Computed values

According to LAK, SiSn in P6_3mc (at 2 GPa) has a volume of 27.5 Å³ per atom.

At the r²SCAN+SOC level, rutile O2V in P4_2/mnm ((110) biaxial strain, ε = +1.5%) shows a density of states within about 0.2 eV of the Fermi level of 0.483 states/eV per atom, a largest spin moment on one atom of 1.164 μB and a largest orbital moment on one atom, in size of 0.024 μB.

At the MACE-MPA-0 (machine-learned potential) level, Co3Ga2Ge in Cmmm (+1.2% shear strain between [100] and [001]) shows an energy relative to the unstrained cell of 0.461 meV/atom and a shear stress of 1.037 GPa.

At the OFR2 level, SeTi in P6_3/mmc shows a computed band gap of 0.00 eV.

According to PBEsol, Mn2B in I4/mcm (remark: without LO-TO splitting) has a top optical phonon of 636 cm⁻¹.

At the SevenNet-l3i5 (machine-learned potential) level, Pb2Sn2Te5Zn in P3m1 shows a lowest optical phonon at the zone centre (negative if imaginary) of 21.26 cm⁻¹.

At the HSE06 level, Ge2SiSn in Pmm2 (uniaxially strained by -0.8% along [100]) (remark: doubtful: so small a gap may close between the k-points) shows a computed band gap of 0.08 eV.

According to PBEsol, stannite CdCu2Se4Sn (+4.5% axial strain along [001] at fixed cross-section) has an energy relative to the unstrained cell of 11.49 meV/atom and a uniaxial stress, positive in tension of 3.340 GPa.

At the HSE06+D3(BJ) level, C2CuN2Se2 in P-1 shows a largest spin moment on one atom of 0.594 μB.

According to r2SCAN, CuInLa2 in Fm-3m (in the La2AgCu lattice) has a mean distance to the nearest neighbour of 3.238 Å and a mean distance from the In site to its 8 nearest neighbours of 3.238 Å.

At the r2SCAN level, BeO in P42/mnm (+4.5% biaxial strain in the (110) plane) shows an energy relative to the unstrained cell of 41.82 meV/atom and a mean in-plane stress, positive in tension of 19.67 GPa.

According to PBEsol, CoNiZr2 in P2_1/m ((001) biaxial strain, ε = -0.5%) has a lowest optical phonon at the zone centre (negative if imaginary) of 92.42 cm⁻¹.